| Formula | Symmetry | System | Functional | Remark | Result |
|---|---|---|---|---|---|
| Al2TeSe | R3m | sheet, 4 layers | r2SCAN+D3(BJ) | doubtful | CBM depth below vacuum 4.20 eV |
| MgGePb2N4 | I-4 | - | GGA-PBE | - | electronic DOS in a window of about ±0.4 eV centered on the Fermi energy 0.191 states/eV per atom |
| La2YLuO6 | Pm, No. 6 | point defect N_{O} (next to 2 La, 2 Lu and 1 Y), sublattice concentration 1/24 | HSE06 | - | computed electronic gap between occupied and empty levels 2.317 eV; net spin magnetisation per cell 1 Bohr magnetons; maximum local spin moment 0.749 Bohr magnetons |
| PdNiGeSi | Pmm2 | - | GGA-PBEsol | - | min. optical phonon freq. at Γ (imag. as negative) 108.5 cm^-1 |